Computed values

crystal, symmetry, case, method, remark, result, expt.
GdGa0.625Sc0.375O3, Pnma, statistically disordered mixed crystal, HSE06, -, theoretical E_g 6.11 eV, -
(001)-oriented PtNiMnV surface, Pmmm, "VMn-terminated, with NiPt beneath and, on the other side, NiPt-terminated, with VMn beneath", r2SCAN, -, "surface energy γ̄ (mean of top and bottom surfaces) 2.49 J m⁻²; average of the principal surface stresses (mean of both faces, tension positive) 1.1 N/m", -
NbTaLi2O6, R3, H_i center, r2SCAN with HSE06 band edges, -, no. of unpaired electrons for defect charge +1 0.00; no. of unpaired electrons for defect charge 0 1; no. of unpaired electrons for defect charge -1 0.00, -
monoclinic ZrO2, P21/c, N on O's site next to N on O's site, PBE0, -, (4+/3+) transition level above the valence band 1.94 eV; (3+/2+) triple donor level above the valence band 2.66 eV; (2+/+) double donor level above the valence band 2.97 eV; (+/2-) transition level above the valence band 3.05 eV, -
(10-10)-oriented 4H-silicon carbide surface, -, "SiC-terminated, with Si2C2 beneath, from the bulk band edges", HSE06, -, E_vac − E_CBM 3.05 eV, "SiC (4H, P63mc): electron affinity 3.8 eV (approximate value)"
PbSe0.486Po0.514, Fm-3m, statistically disordered mixed crystal, r2SCAN+rVV10, -, ⟨d_NN(Pb–Se)⟩ 3.13 Å; ⟨d_NN(Pb–Po)⟩ 3.28 Å, -
(001)-oriented CuTi2O10P2 surface, P2_1/c, "Ti-terminated, with O beneath, from the bulk band edges", r2SCAN, -, ionization energy 5.53 eV, -
ytterbium oxychloride, R-3m, -, r2SCAN+rVV10, -, E_exf per unit area 14.0 meV Å⁻²; exfoliation energy per atom 28 meV per atom; monolayer ionization energy 7.66 eV, -
Zr5Ge2.25Pt0.75, P6_3/mcm, statistically disordered mixed crystal, r2SCAN, -, atomic volume 20.0 Å³ per atom, -
TiO2, -, "Cu migration by the interstitial mechanism, rutile, charge +1", HSE06, this method missed its lab check, E_mig for diffusion along [0 0 1] 0.10 eV, -
fluorite-type calcium fluoride, Fm-3m, "interstitial tungsten (W_i) diffusion, q=+2", r2SCAN, "4 of the search's elastic bands or relaxations gave no result, which could hide a lower path; r2SCAN's barrier changed by -0.58 eV from the smaller supercell to the larger, so it may not be converged in the cell's size; The program warned of excitonic_instability at the lowest form or on the highest hop, so an electronic state may not be the lowest; At the highest saddle the closed shell isn't the lowest electronic state", E_m (3D) 3.67 eV, -
La0.75Sr0.25Pd2Ge2, I4/mmm, statistically disordered mixed crystal, r2SCAN, -, atomic volume 19.6 Å³ per atom, -